CeO2 (Fm-3m), fluorite-type structure, in tension along [100], other stresses relaxed / r²SCAN (remark: run without spin, though a magnetic state lies lower at the highest stress; past the first instability in r2SCAN) / lateral strain in the [010] direction at 7.5% elongation: -1.5 % / lateral strain in the [010] direction at 10% elongation: -1.9 % / lateral strain in the [010] direction at 12.5% elongation: -2.3 % / lateral strain in the [010] direction at 15% elongation: -2.6 % / lateral strain in the [010] direction at 17.5% elongation: -2.8 % / lateral strain in the [010] direction at 20% elongation: -3.0 %
RuSi (Pm-3m), constant hydrostatic P = 4 GPa, tension ∥ [111], other σij relaxed, σ and ε referenced to the state under P alone / r²SCAN (remark: past the first instability in r2SCAN) / transverse strain perpendicular to the loading direction and to [1-10] at 10% tensile strain: -2.9 % / transverse strain perpendicular to the loading direction and to [1-10] at 12.5% tensile strain: -3.5 % / transverse strain perpendicular to the loading direction and to [1-10] at 15% tensile strain: -4.0 % / transverse strain perpendicular to the loading direction and to [1-10] at 17.5% tensile strain: -4.6 % / transverse strain perpendicular to the loading direction and to [1-10] at 20% tensile strain: -5.2 % / transverse strain perpendicular to the loading direction and to [1-10] at 22.5% tensile strain: -5.7 %
HfC (Fm-3m), in tension along [110], other stresses relaxed / r²SCAN (remark: past the first instability in r2SCAN) / transverse strain perpendicular to the loading direction and to [001] at 32.5% tensile strain: -3.6 % / transverse strain perpendicular to the loading direction and to [001] at 35% tensile strain: -4.4 %
BAs (F-43m), under a constant hydrostatic pressure of 4 GPa, in tension along [100], other stresses relaxed, stress and strain counted from the hydrostatic state / r²SCAN / transverse strain perpendicular to the loading direction and to [010] at 30% tensile strain: -1.8 % / transverse strain perpendicular to the loading direction and to [010] at 32.5% tensile strain: -2.1 % / transverse strain perpendicular to the loading direction and to [010] at 35% tensile strain: -2.4 % / transverse strain perpendicular to the loading direction and to [010] at 37.5% tensile strain: -3.1 %
NbN (Fm-3m), constant hydrostatic P = 4 GPa, tension ∥ [111], other σij relaxed, σ and ε referenced to the state under P alone / r²SCAN (remark: in r2SCAN the structure is unstable, or nearly so, even before it's strained) / lateral strain in the [1-10] direction at 1% elongation: -0.4 % / lateral strain in the [1-10] direction at 2.5% elongation: -1.0 % / lateral strain in the [1-10] direction at 5% elongation: -1.9 % / lateral strain in the [1-10] direction at 7.5% elongation: -2.8 % / lateral strain in the [1-10] direction at 10% elongation: -3.7 % / lateral strain in the [1-10] direction at 12.5% elongation: -4.7 %
VN (Fm-3m), under uniaxial tension along [111], all other stress components relaxed / r²SCAN (remark: in r2SCAN the structure is unstable, or nearly so, even before it's strained) / lateral strain in the [1-10] direction at 15% elongation: -4.6 % / lateral strain in the [1-10] direction at 17.5% elongation: -5.2 % / lateral strain in the [1-10] direction at 20% elongation: -5.7 % / lateral strain in the [1-10] direction at 22.5% elongation: -6.1 % / lateral strain in the [1-10] direction at 25% elongation: -6.6 % / lateral strain in the [1-10] direction at 27.5% elongation: -7.0 %
Mo5Si3 (I4/mcm), W5Si3 prototype, [100] tensile loading, all other stresses zero / r²SCAN / lateral strain in the [010] direction at 15% elongation: -4.3 % / lateral strain in the [010] direction at 17.5% elongation: -5.0 % / lateral strain in the [010] direction at 20% elongation: -5.7 % / lateral strain in the [010] direction at 22.5% elongation: -6.4 %
TaAl3 (I4/mmm), D0₂₂, [110] uniaxial compression, all other stress components zero / r²SCAN (remark: past the first instability in r2SCAN) / strain perpendicular to both the compression axis and [001] at 14% axial shortening: 1.2 % / strain perpendicular to both the compression axis and [001] at 16% axial shortening: 1.5 % / strain perpendicular to both the compression axis and [001] at 18% axial shortening: 1.6 % / strain perpendicular to both the compression axis and [001] at 20% axial shortening: 1.9 % / strain perpendicular to both the compression axis and [001] at 22% axial shortening: 2.0 % / strain perpendicular to both the compression axis and [001] at 24% axial shortening: 2.2 %
Mo (Im-3m), ordered alloy with Au on 1 of 16 Mo sites, neutral Mo15Au cell of symmetry Pm-3m, in tension along [100], other stresses relaxed / r²SCAN / transverse strain perpendicular to the loading direction and to [010] at 12.5% tensile strain: -3.9 % / transverse strain perpendicular to the loading direction and to [010] at 15% tensile strain: -4.9 %
Ni3Al (Pm-3m), ordered fcc (L1_2), tensile axis ∥ [100], σij = 0 except for the axial component / GGA-PBEsol / transverse strain perpendicular to the loading direction and to [010] at 1% tensile strain: -0.4 % / transverse strain perpendicular to the loading direction and to [010] at 2.5% tensile strain: -0.9 % / transverse strain perpendicular to the loading direction and to [010] at 5% tensile strain: -1.7 % / transverse strain perpendicular to the loading direction and to [010] at 7.5% tensile strain: -2.4 % / transverse strain perpendicular to the loading direction and to [010] at 10% tensile strain: -3.0 %
ZrN (Fm-3m), constant hydrostatic P = 8 GPa, tension ∥ [100], other σij relaxed, σ and ε referenced to the state under P alone / r²SCAN / transverse strain perpendicular to the loading direction and to [010] at 1% tensile strain: -0.2 % / transverse strain perpendicular to the loading direction and to [010] at 2.5% tensile strain: -0.4 % / transverse strain perpendicular to the loading direction and to [010] at 5% tensile strain: -0.8 % / transverse strain perpendicular to the loading direction and to [010] at 7.5% tensile strain: -1.1 %